## PbAs$_{2}$O$_{6}$ (P$\bar{3}$1m)
DFT (r2SCAN) results
basal-plane hole effective mass: 0.97 m_e
hole effective mass along the c axis: 0.39 m_e